Calculated properties

Calculations on an N atom (in C6H16NSi; bonded to 2 C and Si, and to Ga of the surface) of reacted SiH3(NiPr2) (split into C6H16NSi (on Ga and N) and H (on Ga)) on bare GaN(10-10) (coverage 1.01 per nm²) with r²SCAN ΔSCF on r²SCAN+rVV10 geometries (remark: its lab check passed, but had no case like this; other products may be lower) yield a N 1s binding energy (referenced to the vacuum level of the adsorbate-free surface, calibrated to one measured line) of 404.39 eV, an EB(N 1s) − EB(substrate N 1s) of 2.60 eV, a ΔBE_initial(N 1s) vs. substrate peak of 1.90 eV and a final-state component of the N 1s CLS (referenced to the substrate line) of 0.70 eV. With PBEsol ΔSCF on r²SCAN+rVV10 geometries, we obtain for an N atom (bonded to 2 C and Ta, and to Si of the surface; one of 2 alike) of intact adsorbed Ta(NMe2)5 on dried amorphous SiO2, with strained, exposed Si and 1.4 free OH per nm² (coverage 0.69 per nm²) (remark: its lab check passed, but had no case like this; one small patch, and a learned potential made the glass; the surface is metastable, as it has a lower form; at best metastable, as a reacted form is lower) a N 1s binding energy (referenced to the vacuum level of the adsorbate-free surface, calibrated to one measured line) of 404.57 eV. Calculations on an N atom (bonded to H and 2 Si, and to Si of the surface) of intact adsorbed SiMe3(NHSiMe3) on bare NiSi(010), in the setting Pnma, whose b is the shortest axis (coverage 0.44 per nm²) with r²SCAN ΔSCF on r²SCAN+rVV10 geometries (remark: its lab check passed, but had no case like this; the thin slab distorts; the surface is metastable, as it has a lower form; at best metastable, as a reacted form is lower) yield a N 1s core-level binding energy relative to EF (calibrated against one experimental peak) of 399.51 eV. Calculations on an N atom (in C4H13AlNO; bonded to 3 C and Al) of the adsorbed product of the step O-AlH2(NEtMe2)* + H2O → O-AlH(OH)(NEtMe2)* + H2 (earlier: AlH3(NEtMe2) binds at O-H and loses H as H2) on α-Al2O3 (0001) (hydroxylated, bridging OH: 15.3 nm⁻²) (θ = 0.73 nm⁻²) with HSE06 ΔSCF on r²SCAN+rVV10 geometries (remark: its lab check passed, but had no case like this; the product may have lower forms) yield a N 1s binding energy (referenced to the vacuum level of the adsorbate-free surface, calibrated to one measured line) of 404.22 eV. Calculations on a surface N atom (bonded to 2 Si, and to W of the adsorbate; 0.2 Å below the adsorbate-free surface's top heavy atom; one of 3 alike) beside intact adsorbed W(NtBu)2(NMe2)2 on beta-Si3N4 (0001) (clean surface) (θ = 0.67 nm⁻²) with HSE06 ΔSCF on r²SCAN+rVV10 geometries (remark: its lab check passed, but had no case like this; the surface is metastable, as it has a lower form; partly dissociated, with a bond stretched by over 18%) yield a N 1s binding energy (referenced to the vacuum level of the adsorbate-free surface, calibrated to one measured line) of 401.89 eV and an EB(N 1s) − EB(substrate N 1s) of -0.77 eV. With r²SCAN ΔSCF on r²SCAN+rVV10 geometries, we obtain for an N atom (bonded to 3 Si, and to Co of the surface) of intact adsorbed trisilylamine on bare (0001)-oriented cobalt surface (θ = 1.19 nm⁻²) (remark: its lab check passed, but had no case like this; at best metastable, as a reacted form is lower) a N 1s core-level binding energy relative to EF (calibrated against one experimental peak) of 397.30 eV. Calculations on an N atom (bonded to 1 Al at 1.90 Å and 4 Ti at 1.97 to 2.37 Å; bonded to the added Al; in the electrode's outer plane) at Al on Ti's site (1.0 Å outside the electrode's outer plane) in a stack of monoclinic ZrO2(010) between TiN(001) electrodes with 5.5 more O per nm² with PBEsol ΔSCF on r²SCAN geometries (remark: atoms' shifts narrowly missed their lab check; one small model of the interface; atoms move off their sites) yield a N 1s BE (vs. EF, calibrated to one measured line) of 396.38 eV, a N 1s core-level shift relative to the mean binding energy inside the defect-free electrode of -1.02 eV, a nitrogen 1s chemical shift excluding final-state screening, referred to the average photoemission line inside the electrode when the defect is not present of -1.14 eV and a total minus initial-state N 1s core-level shift, both measured from the mean line inside the electrode in the defect-free model of 0.12 eV. With PBEsol ΔSCF on r²SCAN+rVV10 geometries, we obtain for an N atom (in C12H30N4W; bonded to 2 C and W, and to Hf of the surface; N-C 1.47 Å, N-W 2.14 Å, N-surface Hf 2.43 Å) of reacted W(NtBu)2(NMe2)2 (turned into C12H31N4OW (with OH from the slab, on Hf and O)) on hydroxylated (-111) surface of monoclinic HfO2 with 2.3 terminal and 2.3 bridging OH groups per nm² (θ = 0.57 nm⁻²) (remark: its lab check passed, but had no case like this; other products may be lower) a N 1s binding energy (referenced to the vacuum level of the adsorbate-free surface, calibrated to one measured line) of 403.52 eV. Calculations on an N atom (in C6H18N3Ti; bonded to 2 C and Ti, and to In of the surface; one of 2 alike) of the adsorbed product of the step O-H* + Ti(NMe2)4 → O-Ti(NMe2)3* + HNMe2 on hydroxylated bixbyite In2O3(111), with 3.4 bridging OH per nm² (coverage 0.56 per nm²) with HSE06 ΔSCF on r²SCAN+rVV10 geometries (remark: its lab check passed, but had no case like this; the product may have lower forms) yield a N 1s binding energy (referenced to the vacuum level of the adsorbate-free surface, calibrated to one measured line) of 402.42 eV. Calculations on a surface N atom (bonded to 3 Al, and to C of the adsorbate; level with the adsorbate-free surface's top heavy atom; one of 2 alike) beside reacted hexafluoroacetylacetone (enol) (split into C5H2F5O2 (on Al and N) and F (on Al)) on bare AlN(10-10) surface (θ = 1.08 nm⁻²) with HSE06 ΔSCF on r²SCAN+rVV10 geometries (remark: its lab check passed, but had no case like this; other products may be lower) yield a N 1s binding energy (referenced to the vacuum level of the adsorbate-free surface, calibrated to one measured line) of 402.61 eV and an EB(N 1s) − EB(substrate N 1s) of 1.48 eV. With RPBE ΔSCF on r²SCAN+rVV10 geometries, we obtain for an N atom (in C6H18N3Ti; bonded to 2 C and Ti; one of 2 alike) of the adsorbed product of the step Ti(NMe2)4 → Ti(NMe2)3* + NMe2* on W(110), with half a layer of O in threefold hollows (2×1) (coverage 0.88 per nm²) (remark: its lab check passed, but had no case like this; the product may have lower forms) a N 1s core-level binding energy relative to EF (calibrated against one experimental peak) of 397.88 eV. Calculations on an added N atom (bonded to 3 Mo at 2.08 to 2.26 Å and 2 Hf at 2.20 to 2.24 Å; 1.4 Å outside the electrode's outer plane) at N on O's site (1.4 Å outside the electrode's outer plane) in a stack of Mo(110)/m-HfO2(010)/Mo(110) MIM stack with PBEsol ΔSCF on r²SCAN geometries (remark: atoms' shifts narrowly missed their lab check; one small model of the interface; the oxide's binding energies are probably too high) yield a N 1s BE (vs. EF, calibrated to one measured line) of 397.25 eV. Calculations on an N atom (bonded to H and 2 C, and to Ge of the surface) of intact adsorbed HNMe2 on bare Ge(100), with buckled dimers (p(2×2)) (coverage 0.78 per nm²) with PBEsol ΔSCF on r²SCAN+rVV10 geometries yield a N 1s binding energy (referenced to the vacuum level of the adsorbate-free surface, calibrated to one measured line) of 405.66 eV. Calculations on an N atom (bonded to 2 C and In; accepting an H bond from O) of intact adsorbed In(NMe2)3 on a-InGaZnO4 (6.9 OH/nm²) (θ = 0.86 nm⁻²) with HSE06 ΔSCF on r²SCAN+rVV10 geometries (remark: its lab check passed, but had no case like this; one small patch, and a learned potential made the glass; the surface is metastable, as it has a lower form) yield a N 1s binding energy (referenced to the vacuum level of the adsorbate-free surface, calibrated to one measured line) of 403.61 eV. Calculations on an N atom (bonded to 2 C and W, and to Ir of the surface; one of 2 alike) of intact adsorbed W(NtBu)2(NMe2)2 on bare (111)-oriented iridium surface (θ = 0.63 nm⁻²) with PBEsol ΔSCF on r²SCAN+rVV10 geometries (remark: its lab check passed, but had no case like this) yield a N 1s core-level binding energy relative to EF (calibrated against one experimental peak) of 398.54 eV. Calculations on an N atom (in C6H19AlN3; bonded to 2 C and Al; accepting an H bond from O) of reacted Al(NMe2)3 (turned into C6H19AlN3 (with H from the slab, on O)) on Si(100)-(2×1):H,OH with one of each on every dimer and all OH along the same edge of the row (θ = 0.85 nm⁻²) with r²SCAN ΔSCF on r²SCAN+rVV10 geometries (remark: its lab check passed, but had no case like this; the surface is metastable, as it has a lower form; other products may be lower) yield a N 1s binding energy (referenced to the vacuum level of the adsorbate-free surface, calibrated to one measured line) of 402.73 eV. With PBEsol ΔSCF on r²SCAN+rVV10 geometries, we obtain for an N atom (in C2H6N; bonded to 2 C, and to Ti of the surface) of the adsorbed product of the step SiH(NMe2)3 → SiH(NMe2)2* + NMe2* on bare TiN(100) surface (θ = 0.86 nm⁻²) (remark: its lab check passed, but had no case like this; the program warned about the relaxation's electronic state; the product may have lower forms) a N 1s core-level binding energy relative to EF (calibrated against one experimental peak) of 397.88 eV and an EB(N 1s) − EB(substrate N 1s) of 0.45 eV. With HSE06 ΔSCF on r²SCAN+rVV10 geometries, we obtain for an N atom (in C9H17HfN2; bonded to 2 C and Hf; one of 2 alike) of reacted HfCp(NMe2)3 (split into C9H17HfN2 (on Ge) and C2H6N (on Si)) on bare Si0.5Ge0.5(100), with buckled dimers (p(2×2)) (coverage 0.82 per nm²) (remark: its lab check passed, but had no case like this; one random arrangement of the alloy; other products may be lower) a N 1s binding energy (referenced to the vacuum level of the adsorbate-free surface, calibrated to one measured line) of 403.10 eV. With RPBE ΔSCF on r²SCAN+rVV10 geometries, we obtain for an N atom (bonded to 2 C and Hf; one of 2 alike) of intact adsorbed Hf(NMe2)4 on bare (111)-oriented palladium surface (θ = 0.95 nm⁻²) (remark: its lab check passed, but had no case like this) a N 1s core-level binding energy relative to EF (calibrated against one experimental peak) of 397.53 eV. With r²SCAN ΔSCF on r²SCAN+rVV10 geometries, we obtain for an N atom (bonded to 2 C and Si, and to Mo of the surface; one of 2 alike) of intact adsorbed SiH2(NEt2)2 on bare Mo(110) (coverage 0.65 per nm²) (remark: its lab check passed, but had no case like this; at best metastable, as a reacted form is lower) a N 1s core-level binding energy relative to EF (calibrated against one experimental peak) of 398.78 eV. Calculations on an N atom (in C2H6N; bonded to 2 C, and to 2 Cu of the surface) of the adsorbed product of the step Ta(NMe2)5 → Ta(NMe2)4* + NMe2* on bare (111)-oriented copper surface (θ = 1.14 nm⁻²) with RPBE ΔSCF on r²SCAN+rVV10 geometries (remark: its lab check passed, but had no case like this; the product may have lower forms; the hole is probably overscreened in this small cell) yield a N 1s core-level binding energy relative to EF (calibrated against one experimental peak) of 397.90 eV. Calculations on an added N atom (bonded to 1 Al at 1.85 Å and 3 Mo at 1.97 to 2.04 Å; 1.0 Å outside the electrode's outer plane) at N on O's site (1.0 Å outside the electrode's outer plane) in a stack of amorphous Al2O3 between Mo(110) electrodes with 6.2 more O per nm² with r²SCAN ΔSCF (remark: atoms' shifts narrowly missed their lab check; one small model of the interface; the stack has a lower, rebuilt form; includes a wider rearrangement of the stack; atoms move off their sites; the oxide's binding energies are probably too high) yield a N 1s BE (vs. EF, calibrated to one measured line) of 396.30 eV. Calculations on an N atom (bonded to 2 C and Si, and to Ga of the surface) of intact adsorbed SiMe3(NMe2) on bare β-Ga2O3(010) (coverage 0.73 per nm²) with PBEsol ΔSCF on r²SCAN+rVV10 geometries (remark: its lab check passed, but had no case like this; the surface is metastable, as it has a lower form) yield a N 1s binding energy (referenced to the vacuum level of the adsorbate-free surface, calibrated to one measured line) of 405.70 eV. Calculations on an N atom (bonded to 2 C and Hf; one of 2 alike) of intact adsorbed HfCp(NMe2)3 on hydroxylated w-ZnO(0001) with a bridging OH coverage of 5.6 nm⁻² (θ = 0.92 nm⁻²) with PBEsol ΔSCF on r²SCAN+rVV10 geometries (remark: its lab check passed, but had no case like this; the slab has an unscreened polarization field; partly dissociated, with a bond stretched by over 18%; the slab's own field lowers the top's lines by roughly 0.2 eV against the substrate's; a bond of the surface opens) yield a N 1s binding energy (referenced to the vacuum level of the adsorbate-free surface, calibrated to one measured line) of 400.24 eV. With RPBE ΔSCF on r²SCAN+rVV10 geometries, we obtain for an N atom (bonded to 2 C and W, and to Ti of the surface) of intact adsorbed W(NtBu)2(NMe2)2 on pristine (001) facet of C54-type TiSi2 (θ = 0.64 nm⁻²) (remark: its lab check passed, but had no case like this; the thin slab distorts; the surface is metastable, as it has a lower form; partly dissociated, with a bond stretched by over 18%; a bond of the surface opens) a N 1s core-level binding energy relative to EF (calibrated against one experimental peak) of 397.98 eV. Calculations on an N atom (bonded to 2 C and Ta; one of 3 alike) of intact adsorbed Ta(NMe2)5 on ZrO2(-111) (monoclinic, clean surface) (θ = 0.75 nm⁻²) with PBEsol ΔSCF on r²SCAN+rVV10 geometries (remark: its lab check passed, but had no case like this; partly dissociated, with a bond stretched by over 18%) yield a N 1s binding energy (referenced to the vacuum level of the adsorbate-free surface, calibrated to one measured line) of 403.28 eV. Calculations on an N atom (bonded to 2 C and Ta, and to Ta of the surface; N-C 1.47 Å, N-Ta 2.49 Å, N-surface Ta 2.23 Å) of intact adsorbed Ta(NMe2)5 on adsorbate-free cubic-phase TaN(100) with structural distortion (θ = 0.65 nm⁻²) with RPBE ΔSCF on r²SCAN+rVV10 geometries (remark: its lab check passed, but had no case like this; the thin slab distorts; the surface is metastable, as it has a lower form; partly dissociated, with a bond stretched by over 18%; the slab is probably too thin, so it may be 0.4 eV off) yield a N 1s core-level binding energy relative to EF (calibrated against one experimental peak) of 398.83 eV and an EB(N 1s) − EB(substrate N 1s) of 0.38 eV. Calculations on an N atom (in C2H6N; bonded to 2 C, and to 2 Au of the surface) of the adsorbed product of the step SiMe3(NMe2) → SiMe3* + NMe2* on bare (111)-oriented gold surface (θ = 0.86 nm⁻²) with r²SCAN ΔSCF on r²SCAN+rVV10 geometries (remark: its lab check passed, but had no case like this; the real surface's full reconstruction is left out; the product may have lower forms) yield a N 1s core-level binding energy relative to EF (calibrated against one experimental peak) of 397.34 eV. With PBEsol ΔSCF on HSE06 geometries, we obtain for an added N atom (bonded to 2 Al at 1.84 to 1.94 Å, 1 Ga at 1.97 Å and 1 Zn at 2.00 Å; 1.2 Å into the amorphous Al2O3 from the interface) at an O vacancy with 2 N in place of 2 O beside it (charge +3; spin moment 1 μB; 1.3 Å into the amorphous Al2O3 from the interface) in a stack of a-Al2O3-coated a-InGaZn4O7 (remark: atoms' shifts narrowly missed their lab check; one small model of the interface; the mean of any spin-split line; includes a wider rearrangement of the stack; atoms move off their sites) a core-level N 1s binding energy (on a scale that puts the mean O 1s line of the amorphous Al2O3 at 531 eV, calibrated to one measured line of each element) of 397.52 eV.